Calculated properties

crystal & space group & system & functional & remark & result \\
\hline
monoclinic hafnium oxide & P2₁/c & H–F defect pair (Hᵢ–F_O), charge -2, on the O site with 4 Hf at 2.14 to 2.25 Å, atom: O with 4 Hf at 2.10 to 2.33 Å and 1 F at 2.47 Å, 2.2 Å from the defect & r2SCAN ΔSCF & such values missed their lab check & core-level O 1s binding-energy shift (relative to the same site in the perfect crystal) -0.74 eV; core-level O 1s binding-energy shift (relative to the mean over O's sites in the perfect crystal) -0.49 eV; initial-state part of the O 1s shift (relative to the same site in the perfect crystal) -0.70 eV; final-state (screening) part of the O 1s shift (relative to the same site in the perfect crystal) -0.04 eV \\
amorphous Ga-Zn oxide (Ga:Zn = 1:5) & - & O atom (neighbours Ga at 1.88 Å (which has 4 O), Zn at 2.01 Å (4 O), Zn at 2.06 Å (4 O), Zn at 2.17 Å (4 O)), defect-free, quenched sample 1 & HSE06 ΔSCF on r2SCAN geometries & not checked against measurements; a learned potential made the glass & core-level O 1s binding-energy shift (relative to its element's mean in the defect-free film) -0.01 eV \\
amorphous indium gallium zinc oxide with an atomic ratio of In:Ga:Zn = 2:2:1 & - & O atom (neighbours Zn at 1.89 Å (which has 4 O), In at 2.05 Å (5 O), In at 2.07 Å (6 O)), no defects, quench #2 & LAK ΔSCF on r2SCAN geometries & not checked against measurements; a learned potential made the glass & core-level O 1s binding-energy shift (relative to its element's mean in the defect-free film) -0.76 eV \\
a-InGaZnO₄ & - & O atom (neighbours Ga at 1.85 Å (which has 4 O), Zn at 2.04 Å (5 O), In at 2.22 Å (5 O), Zn at 2.37 Å (5 O); 3.62 Å from the defect) at an O vacancy holding one H (charge -1; as H on metal; the missing O was bonded to 3 In and 1 Zn; nearest metals Zn at 1.7 Å, In at 2.0 Å, In at 2.3 Å, In at 2.3 Å and Zn at 3.0 Å) & LAK ΔSCF on r2SCAN geometries & not checked against measurements; a learned potential made the glass; it may ionize in a larger cell; metals trap two of the electrons, and in HSE06 such forms are almost never as stable as charge +1; without the cell's charged background, about 0.2 eV higher per unit of positive charge & core-level O 1s binding-energy shift (relative to its element's mean in the defect-free film) -0.61 eV \\
amorphous indium gallium zinc oxide with an atomic ratio of In:Ga:Zn = 5:1:6 & - & O atom (of a hydroxyl; neighbours Zn at 2.12 Å (which has 4 O), Zn at 2.18 Å (4 O), In at 2.22 Å (5 O); H at 0.972 Å; 0.97 Å from the defect) at interstitial H (charge +1; as a hydroxyl; nearest metals Zn at 2.5 Å, Zn at 2.6 Å, In at 2.7 Å, In at 3.0 Å and Zn at 3.3 Å) & r2SCAN ΔSCF & a learned potential made the glass; without the cell's charged background, about 0.2 eV higher per unit of positive charge & core-level O 1s binding-energy shift (relative to its element's mean in the defect-free film) 2.00 eV \\
bixbyite In2O3 & Ia-3 & N on O's site next to Si on In's site, charge 0, on the In site with 6 O at 2.13 to 2.23 Å, atom: O with 1 Si at 1.72 Å and 3 In at 2.39 to 2.47 Å, 1.7 Å from the defect & PBEsol ΔSCF on r2SCAN geometries & such values missed their lab check & core-level O 1s binding-energy shift (relative to the perfect crystal) 0.29 eV \\
amorphous SiO₂ bearing 4.1 OH groups per square nanometer & - & O atom (in C2H4O; bonded to C, and to Si of the surface; accepting an H bond from O) of reacted MeCHO (inserted into a surface Si-O bond), adsorbed at an areal density of 0.69/nm² & HSE06 ΔSCF on r2SCAN+rVV10 geometries & not checked against measurements; one small patch, and a learned potential made the glass; the surface is metastable, as it has a lower form; other products may be lower & core-level O 1s binding-energy shift (relative to O bonded to C in gaseous MeCHO) -0.08 eV \\
amorphous In-Ga-Zn oxide (In:Ga:Zn = 5:1:3) & - & hydroxyl's O at interstitial H (charge +1) & r2SCAN ΔSCF & a learned potential made the glass; without the cell's charged background, about 0.2 eV higher per unit of positive charge; some sites aren't minima in HSE06; some sites include a lasting rearrangement of the glass & core-level O 1s binding-energy shift (relative to its element's mean in the defect-free film, mean over 16 sites) 1.41 eV; core-level O 1s binding-energy shift (relative to its element's mean in the defect-free film, lowest of 16 sites) 0.69 eV; core-level O 1s binding-energy shift (relative to its element's mean in the defect-free film, highest of 16 sites) 2.03 eV; core-level O 1s binding-energy shift (relative to its element's mean in the defect-free film, mean over the 6 sites where it's bonded to 2 In and 1 Zn) 1.41 eV; core-level O 1s binding-energy shift (relative to its element's mean in the defect-free film, mean over the 5 sites where it's bonded to 3 In) 1.38 eV \\